Calculated properties

According to HSE06, a carbon-for-hafnium substitution in HfZrO4 (hafnium zirconium oxide) (space group Cmmm) has a nearest-neighbour C–O distance, charge state +4 of 1.27 Å, a C off-site displacement, q = +4 of 1.24 Å, a nearest-neighbour C–O distance, charge state 0 of 1.29 Å, a C off-site displacement, q = 0 of 1.20 Å, a nearest-neighbour C–O distance, charge state -2 of 1.27 Å and a C off-site displacement, q = -2 of 1.83 Å.
At the DD-RSH-CAM level, a carbon-for-titanium substitution in Pb2ZrTiO6 (lead zirconium titanium oxide) (space group R3m) (remark: this charge state isn't settled) shows a nearest-neighbour C–O distance, charge state +2 of 1.25 Å, a C off-site displacement, q = +2 of 1.21 Å, a nearest-neighbour C–O distance, charge state 0 of 1.27 Å, a C off-site displacement, q = 0 of 1.05 Å, a nearest-neighbour C–O distance, charge state -2 of 1.38 Å and a C off-site displacement, q = -2 of 1.45 Å.
According to DD-RSH-CAM, a carbon-for-lanthanum substitution in hexagonal La2O3 has a nearest-neighbour C–O distance, charge state +1 of 1.28 Å, a C off-site displacement, q = +1 of 0.84 Å, a nearest-neighbour C–O distance, charge state -1 of 1.27 Å and a C off-site displacement, q = -1 of 1.73 Å.
According to HSE06, interstitial C in ceria (CeO2) (space group Fm-3m) (remark: this charge state isn't settled) has a nearest-neighbour C–O distance, charge state +4 of 1.27 Å, a nearest-neighbour C–O distance, charge state +3 of 1.28 Å and a nearest-neighbour C–O distance, charge state 0 of 1.35 Å.
At the HSE06 level, a carbon-for-tantalum substitution in ferroelectric LiTaO3 shows a nearest-neighbour C–O distance, charge state +3 of 1.28 Å, a C off-site displacement, q = +3 of 1.15 Å, a nearest-neighbour C–O distance, charge state -1 of 1.29 Å and a C off-site displacement, q = -1 of 1.10 Å.
According to r2SCAN, C on Cu's site in Cu2O (space group Pn-3m) has a nearest-neighbour C–O distance, charge state +1 of 1.27 Å and a C off-site displacement, q = +1 of 1.56 Å.
According to HSE06, C on O's site in ZrO2 (space group P42/nmc) has a nearest-neighbour C–O distance, charge state +6 of 1.27 Å, a C off-site displacement, q = +6 of 1.86 Å, a nearest-neighbour C–Zr distance, charge state -2 of 2.06 Å and a C off-site displacement, q = -2 of 0.17 Å.
At the HSE06 level, a carbon-for-oxygen substitution in rhombohedral BaTiO3 (remark: this charge state isn't settled) shows a nearest-neighbour C–O distance, charge state +6 of 1.27 Å, a C off-site displacement, q = +6 of 2.97 Å, a nearest-neighbour C–O distance, charge state +4 of 1.27 Å, a C off-site displacement, q = +4 of 0.93 Å, a nearest-neighbour C–O distance, charge state +1 of 1.37 Å and a C off-site displacement, q = +1 of 0.29 Å.
At the HSE06 level, a carbon-for-oxygen substitution in ferroelectric LiNbO3 (space group R3c) shows a nearest-neighbour C–O distance, charge state +4 of 1.28 Å, a C off-site displacement, q = +4 of 1.65 Å, a nearest-neighbour C–Nb distance, charge state -2 of 1.87 Å and a C off-site displacement, q = -2 of 0.09 Å.
According to HSE06, C on Sn's site in rutile SnO2 (space group P42/mnm) has a nearest-neighbour C–O distance, charge state +1 of 1.29 Å, a C off-site displacement, q = +1 of 1.23 Å, a nearest-neighbour C–O distance, charge state 0 of 1.29 Å and a C off-site displacement, q = 0 of 1.22 Å.
At the HSE06 level, a carbon-for-hafnium substitution in HfO2 (hafnium oxide) (space group Pca2_1) shows a nearest-neighbour C–O distance, charge state +4 of 1.24 Å, a C off-site displacement, q = +4 of 1.14 Å, a nearest-neighbour C–O distance, charge state +3 of 1.26 Å, a C off-site displacement, q = +3 of 1.28 Å, a nearest-neighbour C–O distance, charge state +2 of 1.27 Å and a C off-site displacement, q = +2 of 1.28 Å.
According to HSE06, a carbon-for-scandium substitution in cubic Sc2O3 (space group Ia-3) (substitutional on Wyckoff letter d (multiplicity 24), surrounded by 6 oxygen atoms averaging 2.12 Å away) has a nearest-neighbour C–O distance, charge state +1 of 1.28 Å, a C off-site displacement, q = +1 of 1.06 Å, a nearest-neighbour C–O distance, charge state -1 of 1.29 Å and a C off-site displacement, q = -1 of 1.58 Å.
According to HSE06, the carbon interstitial in rutile TiO2 (space group P4_2/mnm) (remark: this charge state isn't settled) has a nearest-neighbour C–O distance, charge state +4 of 1.28 Å and a nearest-neighbour C–O distance, charge state +3 of 1.28 Å.
According to r2SCAN, a carbon-for-zinc substitution in zincite (ZnO) has a nearest-neighbour C–O distance, charge state +2 of 1.31 Å and a C off-site displacement, q = +2 of 0.59 Å.
According to r2SCAN, a carbon-for-aluminum substitution in sapphire (Al2O3) (remark: this charge state isn't settled) has a nearest-neighbour C–O distance, charge state -5 of 1.49 Å and a C off-site displacement, q = -5 of 1.76 Å.
At the r2SCAN level, C on Ge's site in alpha-quartz GeO2 (space group P3121) shows a nearest-neighbour C–O distance, charge state 0 of 1.39 Å and a C off-site displacement, q = 0 of 0.12 Å.
At the HSE06 level, a carbon-for-silicon substitution in alpha-quartz SiO2 (space group P3_221) shows a nearest-neighbour C–O distance, charge state -2 of 1.42 Å and a C off-site displacement, q = -2 of 0.15 Å.
According to DD-RSH-CAM, the carbon interstitial in HfSiO4 (space group I4_1/amd) has a nearest-neighbour C–O distance, charge state +4 of 1.23 Å, a nearest-neighbour C–O distance, charge state +2 of 1.28 Å, a nearest-neighbour C–O distance, charge state 0 of 1.24 Å, a nearest-neighbour C–O distance, charge state -1 of 1.38 Å and a nearest-neighbour C–O distance, charge state -2 of 1.48 Å.
At the r2SCAN level, the carbon interstitial in tetragonal PbTiO3 (space group P4mm) shows a nearest-neighbour C–O distance, charge state +4 of 1.28 Å, a nearest-neighbour C–O distance, charge state +2 of 1.30 Å, a nearest-neighbour C–O distance, charge state 0 of 1.27 Å, a nearest-neighbour C–O distance, charge state -1 of 1.34 Å and a nearest-neighbour C–O distance, charge state -2 of 1.40 Å.
At the r2SCAN level, C on O's site in MgO (space group Fm-3m) shows a nearest-neighbour C–O distance, charge state +4 of 1.47 Å, a C off-site displacement, q = +4 of 1.76 Å, a nearest-neighbour C–Mg distance, charge state +1 of 2.25 Å and a C off-site displacement, q = +1 of 0.00 Å.